crystal; symmetry; functional; real part of the refractive index at 589 nm with the electric field perpendicular to c; c-axis refractive index at 589 nm
Ca3MnCl8; R-3m; r2SCAN+U+rVV10 shifted to the HSE06 gap; 1.74; 1.70